DFT results

Task: estimate the DFT-r2SCAN result for CsKS [F-43m] (remark: doubtful).
Answer: directional harmonic mean hole mass ⟨1/mh*⟩⁻¹ 2.467 m0

Task: estimate the N12 result for Mg1 N4 Sn1 Y2 [I-42m].
Answer: directional harmonic mean hole mass ⟨1/mh*⟩⁻¹ 1.909 m0

Task: estimate the DFT-r2SCAN result for Hg1 Pb2 Te6 Zn3 [P3m1].
Answer: directional harmonic mean hole mass ⟨1/mh*⟩⁻¹ 0.271 m0

Task: estimate the DFT-r2SCAN result for S7 Si2 Y2 [C2/m].
Answer: directional harmonic mean hole mass ⟨1/mh*⟩⁻¹ 0.973 m0

Task: estimate the TASK result for LiGaSbH [P3m1].
Answer: directional harmonic mean hole mass ⟨1/mh*⟩⁻¹ 0.180 m0

Task: estimate the DFT (LDA) result for As2 Cd1 Mg1 P2 Sn2 [P1].
Answer: directional harmonic mean hole mass ⟨1/mh*⟩⁻¹ 0.124 m0 and mixing enthalpy with respect to Cc MgSnPAs and Cc CdSnPAs -0.381 meV/atom

Q: What does rVV10 give for At1 Br3 Hg2 [Cm] (remark: doubtful)?
A: The directional harmonic mean hole mass ⟨1/mh*⟩⁻¹ is 0.909 m0.

Task: estimate the DFT-r2SCAN result for Al1 As2 Ga2 P1 [P3m1].
Answer: directional harmonic mean hole mass ⟨1/mh*⟩⁻¹ 0.182 m0

Task: estimate the mBJ result for Ge1 Mg2 O6 Ti1 [R3].
Answer: directional harmonic mean hole mass ⟨1/mh*⟩⁻¹ 1.941 m0

Task: estimate the DFT (LDA) result for SrCaNBr [P-3m1].
Answer: directional harmonic mean hole mass ⟨1/mh*⟩⁻¹ 3.425 m0, arithmetic mean of the Voigt and Reuss shear moduli 38.27 GPa, VRH Young's modulus 95.56 GPa, elastic stiffness coefficient c11 119.7 GPa and elastic stiffness coefficient c12 40.52 GPa

Q: What does DFT-r2SCAN give for Cd1 Cs1 Sb1 [P6_3/mmc]?
A: The directional harmonic mean hole mass ⟨1/mh*⟩⁻¹ is 0.067 m0.

Task: estimate the vdW-DF3-opt2 result for Ag1 Bi1 I6 In2 [R3].
Answer: directional harmonic mean hole mass ⟨1/mh*⟩⁻¹ 0.986 m0